DFT results

Task: estimate the mBEEF result for a neutral Zn vacancy (VZn) in Y3AuZn2 (P4/mmm) (24-atom cell).
Answer: density of states within about 0.4 eV of the Fermi level 0.716 states/eV per atom

Task: estimate the PBEsol result for a S substitutional on Te (STe) in Y8GeTe3Se3 (R-3m) (1 in 6).
Answer: density of states within about 0.4 eV of the Fermi level 0.449 states/eV per atom

Q: What does r2SCAN give for a Zn substitutional on In (ZnIn) (site 1 of 6) in Au5Ag4In6 (Cm) (1 in 18)?
A: The density of states within about 0.4 eV of the Fermi level is 0.342 states/eV per atom.

Q: What does HSE06 give for a S substitutional on N (SN) (site 2 of 2) in Al8C3N4 (R-3m) (1 in 12)?
A: The density of states within about 0.4 eV of the Fermi level is 0.074 states/eV per atom.

Q: What does r2SCAN give for a neutral Se vacancy (VSe) in K2Sc2Bi2Se (I4/mmm) (35-atom cell)?
A: The density of states within about 0.4 eV of the Fermi level is 0.285 states/eV per atom.

Q: What does TM give for a neutral Ta vacancy (VTa) in TaRu3 (P6_3/mmc) (24-atom cell)?
A: The density of states within about 0.4 eV of the Fermi level is 1.133 states/eV per atom.

Task: estimate the r2SCAN+rVV10 result for HfV8Mo3 (P3m1).
Answer: density of states within about 0.4 eV of the Fermi level 0.728 states/eV per atom

Q: What does PBEsol give for an Ir substitutional on Ta (IrTa) (6-fold site) in Ta3B2 (P4/mbm) (1 in 18)?
A: The density of states within about 0.4 eV of the Fermi level is 0.289 states/eV per atom.

Task: estimate the r2SCAN result for a Pb substitutional on Si (PbSi) in Co2ZrSi2 (I4/mmm) (1 in 10).
Answer: density of states within about 0.4 eV of the Fermi level 0.549 states/eV per atom

Task: estimate the TPSS result for Sb substituting for Nb (site 1 of 2) in ZrNb2VN4 (Pmm2) (25% Sb).
Answer: density of states within about 0.4 eV of the Fermi level 0.343 states/eV per atom

Q: What does BEEF-vdW give for a Ga substitutional on Al (GaAl) in Ni2Cu3Al3 (P-62m) (1 in 9)?
A: The density of states within about 0.4 eV of the Fermi level is 0.306 states/eV per atom.

Q: What does r2SCAN give for Mg2LaPrPt2In6 (Pmm2)?
A: The density of states within about 0.4 eV of the Fermi level is 0.465 states/eV per atom, the spin polarisation near the Fermi level is 61.63 % and the largest spin moment on one atom is 2.210 μB.

Task: estimate the r2SCAN+rVV10+SOC result for a Co substitutional on Ru (CoRu) (next to 1 In, 7 Nb and 6 Ru) in Nb3Ru4In (R-3m) (1 in 16).
Answer: density of states within about 0.4 eV of the Fermi level 0.702 states/eV per atom

Task: estimate the r2SCAN+rVV10 result for a neutral Ni vacancy (VNi) in Pd4Ni (R-3m) (35-atom cell).
Answer: density of states within about 0.4 eV of the Fermi level 1.044 states/eV per atom, spin polarisation near the Fermi level -33.35 %, net spin moment of the cell 15.89 μB and largest spin moment on one atom 1.143 μB

Q: What does PBEsol give for FeAuZn (P4/nmm)?
A: The density of states within about 0.4 eV of the Fermi level is 0.639 states/eV per atom, the spin polarisation near the Fermi level is -13.82 % and the largest spin moment on one atom is 2.181 μB.

Task: estimate the PBEsol result for neutral Au on the Zn site (AuZn) (8-fold site) in La2Au3Zn6 (P31m) (33-atom cell).
Answer: density of states within about 0.4 eV of the Fermi level 0.560 states/eV per atom